Computed values

- Ba$_{4}$P$_{2}$S in #122: r²SCAN+rVV10 formation energy from the elements -1.63 eV atom⁻¹
- HgTlSi$_{5}$As$_{3}$ in #160: r²SCAN+rVV10 shear modulus of elasticity 19 GPa, E 47 GPa